Q: What does r2SCAN+rVV10 give for monoclinic C6H4N10S2Zn [C2/c]?
A: The E(VB) − E(VB−1) is 0.00 eV.

Task: estimate the r2SCAN+rVV10 result for orthorhombic MgCaSrSbAs [Cmc2_1].
Answer: E(VB) − E(VB−1) 0.02 eV

Task: estimate the r2SCAN meta-GGA result for trigonal calcium lead molybdenum oxide CaPbMo2O8 [P-3m1].
Answer: E(VB) − E(VB−1) 0.37 eV

Q: What does r2SCAN meta-GGA give for Pb4Hf2Sb2O13 [Imm2]?
A: The E(VB) − E(VB−1) is 0.09 eV.

Q: What does r2SCAN+rVV10 give for monoclinic barium bismuth arsenide Ba3BiAs [P2_1/c]?
A: The E(VB) − E(VB−1) is 0.00 eV.

Q: What does r2SCAN meta-GGA give for trigonal InLaTeO6 [P312]?
A: The E(VB) − E(VB−1) is 0.00 eV.

Task: estimate the r2SCAN meta-GGA result for Tb2Ge2O7 [P41212].
Answer: E(VB) − E(VB−1) 0.00 eV

Q: What does r2SCAN meta-GGA give for Li2InGaS4 [I-4]?
A: The E(VB) − E(VB−1) is 0.02 eV.